F_O defect in a-In-Zn-O (In/Zn = 1/3), at an O site with original Zn–O bonds of 1.99 and 2.02 Å and In–O bonds of 2.13 and 2.30 Å, E$_F$ at the CBM, referenced to ½F$_2$ and ½O$_2$ | HISS (remark: a learned potential made the glass; not checked against measurements; one site in one model; includes a lasting rearrangement of the glass) | E$_f$ (q = +1): -1.15 eV
HCO adsorbed on Ru(0001) precovered with 0.6 cymene per nm², 1.59 nm² cell, cymene: p-cymene | RPBE//rev-vdW-DF2 (remark: the same calculation in rev-vdW-DF2 missed its lab check on clean surfaces; an adsorbed state may be short-lived) | E$_{form}$ (ref. CH$_4$(g), H$_2$O(g), H$_2$(g)): 1.86 eV
O vacancy with one H inside, in amorphous InAlO (cation ratio In:Al = 2:1), average over sites, Fermi energy at the conduction band bottom, with respect to ½O$_2$ and ½H$_2$ | DD-PBE0 (remark: a learned potential made the glass; not checked against measurements) | E$_f$ (q = +1): 3.60 eV
SiH$_3$SiH$_2$SiH$_2$/CoSi(100) (Co/Si termination, acac precoverage 2.6 × 10¹⁴ cm⁻²), 1.56 nm² cell, acac: acetylacetonate | optB88-vdW//rev-vdW-DF2 (remark: the same calculation in rev-vdW-DF2 missed its lab check on clean surfaces) | E$_f$ (vs. SiH$_4$(g), H$_2$(g)): -0.87 eV
CCCC(CF$_2$)O on η2-CuAl(001) with mixed Al/Cu termination (cell axes ordered b < c < a) | r2SCAN+rVV10//rev-vdW-DF2 (remark: the same calculation in rev-vdW-DF2 missed its lab check) | reaction energy of formation from gaseous CH$_4$, H$_2$O, HF and H$_2$: 9.57 eV
SiH$_2$I on Ni/Si-terminated NiSi(111) with 1.9 dmap nm⁻² preadsorbed, 1.54 nm² cell, dmap: 1-dimethylamino-2-propoxide | RPBE//rev-vdW-DF2 (remark: the same calculation in rev-vdW-DF2 missed its lab check on clean surfaces; the layer has a lower arrangement that the search missed) | E$_{form}$ (ref. SiH$_4$(g), HI(g), H$_2$(g)): -1.53 eV
NH2 adsorbed on Ir(111) precovered with 7.8 Cl per nm², 1.03 nm² cell | rev-vdW-DF2 (remark: this method missed its lab check on clean surfaces; the layer rearranges into a higher form than its reference, and a lower one may exist; the search may have missed a lower arrangement of the layer) | E$_f$ (vs. NH$_3$(g), H$_2$(g)): 0.02 eV | change in adsorption energy relative to the clean surface (positive = weaker binding): 0.52 eV
SiH2CH3 adsorbed on Si-terminated C54-TiSi2(111) precovered with 1.7 C6H6 per nm², 1.82 nm² cell | RPBE//rev-vdW-DF2 (remark: the same calculation in rev-vdW-DF2 missed its lab check on clean surfaces) | E$_{form}$ (ref. CH$_4$(g), SiH$_4$(g), H$_2$(g)): 0.38 eV
interstitial H atom close to the interface of amorphous HfO$_2$ with single-layer WS$_2$, 0.4 Å into the monolayer WS2 from interface 2, bonded to 1 O at charge +1, bonded to 1 Hf at charge -1, Fermi level at the VBM of monolayer WS2, against H2 molecules | HSE06+D3(BJ) (remark: one site in one model; not checked against measurements) | E$_f$ (q = +1): -2.39 eV | E$_f$ (q = 0): 1.82 eV | E$_f$ (q = -1): 3.19 eV
hydrogen interstitial (H_i) in the vicinity of the bixbyite In$_2$O$_3$(001)–amorphous Al$_2$O$_3$ interface, 2.1 Å into the bixbyite In2O3 from interface 1, bonded to 1 O at charge +1, bonded to 1 In at charge -1, Fermi level at the VBM of bixbyite In2O3, against H2 molecules | hybrid DFT (HSE06) (remark: one site in one model; its depth differs with its charge; not checked against measurements) | E$_f$ (q = +1): -2.88 eV
COOH on Mo(321) in the presence of preadsorbed Cp (2.4 × 10¹⁴ cm⁻²), slab cell with a surface area of 1.67 nm² | RPBE//rev-vdW-DF2 (remark: the same calculation in rev-vdW-DF2 missed its lab check on clean surfaces; the layer has a lower arrangement that the search missed) | E$_{form}$ (ref. H$_2$O(g), CH$_4$(g), H$_2$(g)): 1.84 eV
SiH$_3$SiH$_2$SiH$_2$ at the Si-terminated (111) surface of CoSi$_2$ precovered by 0.7 iPr-dad per nm², 1.49 nm² cell, iPr-dad: 1,4-diisopropyl-1,4-diazabutadiene | optB88-vdW//rev-vdW-DF2 (remark: the same calculation in rev-vdW-DF2 missed its lab check on clean surfaces; an adsorbed state may be short-lived) | E$_f$ (vs. SiH$_4$(g), H$_2$(g)): -1.15 eV
hafnium carbide (Fm-3m, cubic), neutral V$_{\mathrm{Hf}}$ defect | RPBE on r2SCAN geometries (remark: not checked against measurements; the vacancy reconstructs) | E$_{form}$ vs. elemental bulk Hf: 8.19 eV
TiO adsorbed on N/Ti-terminated TiN(100) | rev-vdW-DF2 (remark: this method missed its lab check) | energy of formation from Ti(s), H$_2$O(g) and H$_2$(g): -0.69 eV
substitutional Ga on an Hf site near the amorphous HfO$_2$/amorphous In$_3$GaZn$_2$O$_8$ interface, 2.0 Å into the amorphous HfO2 from interface 2, at a site bonded to 7 O, Fermi level at the VBM of amorphous In3GaZn2O8, against α-Ga and hcp Hf | HISS (remark: one site in one model; a hybrid's energy for a metal is a doubtful reference; not checked against measurements) | E$_f$ (q = +1): 5.76 eV | E$_f$ (q = 0): 8.12 eV | E$_f$ (q = -1): 9.46 eV
interstitial O near the interface of monoclinic HfO2(001) on amorphous SiO2, 0.1 Å into the monoclinic HfO2 from interface 1, bonded to 1 O at charge +2, bonded to 2 Si at charge -2, Fermi level at the VBM of monoclinic HfO2, against O2 molecules | hybrid DFT (HSE06) (remark: one site in one model; includes a wider rearrangement of the stack; not converged with the cell's size; its depth differs with its charge; not checked against measurements) | E$_f$ (q = -2): 5.18 eV